DFT results

We ran DFT (r2SCAN) on Ge diffusion along the Σ5 (310)[001] symmetric tilt grain boundary in fcc Au (remark: this method missed its lab check) and found that its energy of the Ge–vacancy complex on Au sites above the most stable Ge configuration there is 0.11 eV and its ΔE of the Ge interstitial or interstitialcy vs. the most stable Ge configuration there is 0.16 eV.